Calculated properties

| compound | space group | system | method | remark | result |
|---|---|---|---|---|---|
| Al1 O1 Y3 | Pm3̄m | - | MS2 | doubtful: it includes the strain energy of another functional's geometry | energy of formation -1.4 eV per atom |
| Pt1 Rh1 Ta1 | P6₃/mmc | - | hybrid DFT (HSE06) | - | bulk modulus 274 GPa |
| Cd1 Zr5 | Cmmm | - | DFT (r2SCAN) | - | volume 23 Å³ per atom |
| Br1 F2 Na1 | P6₃/mmc | - | DFT-LDA | - | volume 17 Å³ per atom |
| Cd1 Mg1 S1 Se1 | Pc | - | PBEsol+D3(BJ) | doubtful: it includes the strain energy of another functional's geometry | energy of mixing from MgCdSe2 and MgCdS2 in the Pc structure 25.30 meV/atom |
| Ag1 Pd1 Pt1 Zn1 | I4/mmm | - | SevenNet-0 (machine-learned potential) | - | elastic constant C44 61.74 GPa; Poisson's ratio (Hill average) 0.388; longitudinal speed of sound in a polycrystal 4.040 km/s; transverse speed of sound in a polycrystal 1.730 km/s; elastic Debye temperature 232.7 K |
| Ag8 Au2 In1 Sb1 | C2/m | at a pressure of 2.5 GPa | DFT (r2SCAN) | - | lowest optical phonon at the zone centre (negative if imaginary) 52.10 cm⁻¹ |
| Bi2 O7 Te2 | C2/m | +1% [100] uniaxial strain | DFT (PBEsol) | without LO-TO splitting | top optical phonon 673 cm⁻¹ |
| Ge1 Pb1 Te4 | I422 | - | DFT (r2SCAN) | doubtful: the cell and its end members may not have kept one structure | energy of mixing from PbTe2 and GeTe2 in the I4/mcm structure 29.18 meV/atom |
| Br1 H1 I1 Y1 | P6₃mc | - | SCAN+rVV10 | - | energy of formation -1.7 eV per atom |
| ordered CaSe₀.₅Te₀.₅ | R3m | - | hybrid DFT (HSE06) | - | calculated band gap 3.4 eV |
| ordered Mg₀.₅Hg₀.₅Te | Pmn2₁ | at a pressure of 2 GPa | hybrid DFT (HSE06) | - | volume 33 Å³ per atom |